monoclinic ScRuMoO₆ [#7] by r2SCAN -> formation enthalpy -2.27 eV per atom
trigonal LuAg₃Br₆ [#163] by r2SCAN+rVV10 -> formation enthalpy -1.06 eV per atom
Sr4O3 [Pmmm] by r2SCAN -> formation enthalpy -2.51 eV per atom
monoclinic Cd₂O(OH)F [#12] by r2SCAN+rVV10 -> formation enthalpy -1.50 eV per atom
tetragonal NiScAlS₄ [#129] by r2SCAN+rVV10 -> formation enthalpy -1.20 eV per atom
monoclinic Ni₂IrO₅ [#7] by r2SCAN+U -> formation enthalpy -0.99 eV per atom
orthorhombic Zn₃SnO₅ [#31] by r2SCAN+rVV10 -> formation enthalpy -1.75 eV per atom
monoclinic In₅BiSe [#11] by r2SCAN+rVV10 -> formation enthalpy -0.11 eV per atom